Hf2ZrS5Se in P3m1, Cl_Se center, 1-in-4 replacement by PBE+D3(BJ) (remark: doubtful) → net μ_spin per cell 0.246 μB, max. atomic spin moment ms 0.020 μB
AgCrS2 in R3m, neutral S-on-Ag antisite, under -2% of biaxial strain in the (0001) plane, 28-atom cell by PBE+U (remark: doubtful: the moment doesn't fit the electron count, so bands are partly filled on this k-mesh) → net μ_spin per cell 20.2 μB, max. atomic spin moment ms 3.179 μB